Computed values

With r2SCAN-D4//ωB97M-V, we obtain for the gas-phase reaction In(NEt2)3 + H2S → In(NEt2)2(SH) + HNEt2 (remark: not checked against measurements; the reactants first form a complex; the barrier from the reactants' complex may be much higher) a H$_{TS}$ − ΣH(separated reactants) at 298 K, one step of -41.0 kJ mol⁻¹.

With r2SCAN meta-GGA, we obtain for a Ga atom (bonded to 5 O; 3.31 Å from the defect) at an O vacancy holding one H (charge -1; as H on metal; the missing O was bonded to 2 In and 2 Zn; nearest metals In at 2.1 Å, Zn at 2.2 Å, Zn at 2.3 Å, In at 2.4 Å and In at 2.8 Å) in a-In–Ga–Zn–O with cation ratio In:Ga:Zn = 4:2:3 (remark: not checked against measurements; a learned potential made the glass; it may ionize in a larger cell; metals trap two of the electrons, and in HSE06 such forms are almost never as stable as charge +1; without the cell's charged background, about 0.2 eV higher per unit of positive charge; with the core hole its sign may differ) an initial-state Ga 1s core-level shift (CLS) from the mean Ga binding energy in the defect-free film of 0.22 eV and an initial-state ΔBE(Ga 1s) vs. the same atom without the defect of 0.20 eV.